First-principles data

clean, 2×1-reconstructed (001) face of silicon, band of the symmetric Ge-H stretch of GeH2 bonded to Ge (one mode per cell) at the reacting site after the step Ge2H6(g) → Ge2H5* + H* (at neighbouring atoms of two dimers in one row (bare Si and bare Ge)), 2.4 nm² cell by PBEsol (remark: not checked against measurements; the product may have lower forms) → infrared intensity I⊥ (per cell, field perpendicular to the surface plane) 16 km/mol
wurtzite GaN (P63mc), Mn on Ga's site next to interstitial N, charge -1, spin 2, about Cs symmetry, nucleus: Ga with 5 N at 1.93 to 2.03 Å, 3.16 Å from the atom with the most spin by DD-PBE0 on HSE06 geometries (remark: the isotropic part lacks core polarization) → gallium-69 contact hyperfine constant 21.1 MHz, b(⁶⁹Ga) (axial hf term, A∥ = a + 2b) 1.33 MHz
aqueous cleavage of the Si-Si bond of SiF3-SiH2BH3⁻ (a cluster model of boron-doped silicon) by F⁻, 3 further explicit waters, etchant at 1 mol/L, associative path by ωB97M-V/C-PCM//B3LYP-D4 (remark: this method missed its lab check; continuum solvation is poor at so high a charge; a lower path may exist) → largest free energy barrier at 25 °C measured from the reactants or any preceding minimum 129.5 kJ/mol, common logarithm of the transition-state theory (TST) rate per bond per second in 1 molar etchant at 25 °C -9.9
a free-standing (10-10) film of 4 cation layers cut from hexagonal (P-3m1) La2O3, indexed on a 3.9 × 3.9 × 6.1 Å cell, 2×1 cell, with 2 HF taken up on each face per 48 Å² cell by one-shot HSE06 on r²SCAN+rVV10 orbitals and geometries (remark: not checked against measurements; sensitive to the arrangement of H; the k-mesh can miss a band edge) → energy from the valence band maximum to the vacuum level (average of both surfaces) 6.70 eV, χ (mean of both faces) 1.27 eV, calculated E_gap (counting any surface states) 5.4 eV